Simulation summary

At the r2SCAN level, Ti2ZrPb3O9 (No. 25) shows a theoretical least direct gap of 2.66 eV and a theoretical band gap with spin-orbit coupling of 2.44 eV.
At the r2SCAN level, SnAu (No. 62) shows a superconducting gap of 0.41 meV, a gap spread of 26 %, a London penetration depth of 34 nm, a coherence length of 330 nm, a Sommerfeld coefficient with phonon enhancement of 3.4 mJ/(K² mol of formula units) and a states of both spins at Fermi level of 0.41 per eV per atom.